Q: What does PBEsol give for Al2LuO6Y (P21/c, No. 14)?
A: The formation energy is -3.18 eV per atom.

Q: What does PBEsol give for MoO4S (Cmmm, No. 65)?
A: The formation energy is -1.05 eV per atom.

Task: estimate the r²SCAN result for AlAs2Ga2Sb (P3m1, No. 156).
Answer: formation energy -0.39 eV per atom

Task: estimate the AM05 result for MoSe8Ta2W (Pmm2, No. 25) (remark: doubtful: it includes the strain energy of another functional's geometry).
Answer: formation energy -0.71 eV per atom

Task: estimate the LDA result for CdCl2 (P-3m1, No. 164).
Answer: formation energy -1.26 eV per atom
Measurements on CdCl2 (C19, R-3m) find a formation enthalpy of -1.353 eV/atom (298.15 K).

Q: What does LDA give for HfSi4Ta3 (Pmm2, No. 25) (remark: doubtful: it includes the strain energy of another functional's geometry)?
A: The formation energy is -0.34 eV per atom.

Task: estimate the PBE result for BiCuO2 (R-3m, No. 166).
Answer: formation energy -0.52 eV per atom

Q: What does LDA give for MoN2Zr (P3m1, No. 156) (remark: doubtful: it includes the strain energy of another functional's geometry)?
A: The formation energy is -1.23 eV per atom.

Q: What does r²SCAN give for N2TaTi (R-3m, No. 166)?
A: The formation energy is -1.50 eV per atom.

Task: estimate the revTPSS result for Cd2CoO6Te (Fm-3m, No. 225) (remark: doubtful: it includes the strain energy of another functional's geometry).
Answer: formation energy -0.78 eV per atom

Q: What does PBEsol give for CoFeNi2 (Pmm2, No. 25)?
A: The formation energy is -0.06 eV per atom.

Task: estimate the r²SCAN result for rock-salt ZrN (Fm-3m).
Answer: formation energy -1.94 eV per atom
As measured, it has a formation enthalpy of -364.91 kJ/mol (298 K).

Q: What does PBE give for NbO8Ti2Zr (I-4m2, No. 119)?
A: The formation energy is -2.84 eV per atom.

Q: What does PET-OMat-S (machine-learned potential) give for Au7Cu3 (C2, No. 5)?
A: The formation energy is 0.00 eV per atom.

Q: What does PBEsol give for Cs2SiSe4 (C2/m)?
A: The formation energy is -0.88 eV per atom.

Q: What does revPBE give for InLiTe2 (P-4m2, No. 115)?
A: The formation energy is -0.66 eV per atom.

Task: estimate the revTPSS result for ordered Sn0.125Si0.375Ge0.5 (P-43m, No. 215).
Answer: formation energy 0.07 eV per atom

Q: What does PBEsol give for PbSeTe2Zn2 (Cm, No. 8)?
A: The formation energy is -0.33 eV per atom.

Q: What does r²SCAN+D4 give for B1 CSi (remark: doubtful: it includes the strain energy of another functional's geometry)?
A: The formation energy is 0.43 eV per atom.
Experiment gives CSi (cubic, beta, F-43m) a formation enthalpy of -65.3 kJ/mol (298.15 K).

Q: What does PBEsol give for B3 HfN?
A: The formation energy is -1.60 eV per atom.
In the lab, HfN (B1, Fm-3m) shows a formation enthalpy of -88.2 kcal/mol, or -1.91 eV/atom (298 K).

Task: estimate the PW91 result for CdP4STi4 (I4/mmm, No. 139) (remark: doubtful: it includes the strain energy of another functional's geometry).
Answer: formation energy -0.64 eV per atom

Q: What does PET-OMat-S (machine-learned potential) give for AgCl2Rb (P4/mmm, No. 123)?
A: The formation energy is -1.20 eV per atom.

Q: What does PET-OMAD-S (machine-learned potential) give for AlAsGaN (R3m, No. 160)?
A: The formation energy is -0.27 eV per atom.

Q: What does MS2 give for RbFeTe2 (C2/c) (remark: doubtful: it includes the strain energy of another functional's geometry)?
A: The formation energy is -0.49 eV per atom.

Task: estimate the PBEsol result for HfS4V (Pc, No. 7) (remark: doubtful: it includes the strain energy of another functional's geometry).
Answer: formation energy -1.18 eV per atom

Task: estimate the rev-vdW-DF2 result for ordered Ge0.75Sn0.25I2 (P3m1, No. 156).
Answer: formation energy -0.69 eV per atom

Task: estimate the MACE-MPA-0 (machine-learned potential) result for Co3Ni3Pt2 (P4mm, No. 99).
Answer: formation energy -0.07 eV per atom

Q: What does PBEsol give for willemite-II N4Si3 (I-43d, No. 220)?
A: The formation energy is -1.09 eV per atom.
Measurements on N4Si3 (β, P63) find a formation enthalpy of -827.8 kJ/mol.

Task: estimate the PBEsol result for GaBNP (P3m1).
Answer: formation energy -0.48 eV per atom

Q: What does r²SCAN+rVV10 give for CdSTe2Zn2 (Cm, No. 8) (remark: doubtful: it includes the strain energy of another functional's geometry)?
A: The formation energy is -0.63 eV per atom.

Task: estimate the SevenNet-0 (machine-learned potential) result for CaF7HSr3 (Amm2, No. 38).
Answer: formation energy -3.47 eV per atom

Task: estimate the PET-OMat-S (machine-learned potential) result for C4NbZr3 (Pm-3m, No. 221).
Answer: formation energy -0.83 eV per atom